First-principles data

hexagonal Ti5Nb [P6/mmm] | PET-OMat-S (machine-learned potential) (remark: doubtful: the cell and its end members may not have kept one structure) | enthalpy of mixing ΔH_mix with respect to pure P6/mmm titanium and P6/mmm niobium 10.68 meV per atom